DFT results

According to r²SCAN, CuPtAl3 [P2/c] (2 + 2 superlattice) has a mean interatomic distance between copper and its 11 nearest neighbouring atoms of 2.641 angstrom and a mean interatomic distance between platinum and its 11 nearest neighbouring atoms of 2.674 angstrom. According to MACE-MPA-0+D3(BJ) (machine-learned potential), orthorhombic BaSrCaSnO [Pmmm, orthorhombic] (1:1 superlattice) has a Debye temperature derived from elastic moduli of 284.1 K. According to MACE-MPA-0 (machine-learned potential), Fe2CoNi2Ir7 [Cmm2] (2 + 2 superlattice) has a bulk elastic modulus of 287 GPa. At the r²SCAN level, tetragonal Eu₄As₂O [I4/mmm, tetragonal] shows a N(E) within ~0.4 eV of EF of 1.752 states/eV per atom, an electron spin polarization in an energy window around EF of 99.39 % and a maximum local spin moment of 6.592 Bohr magnetons.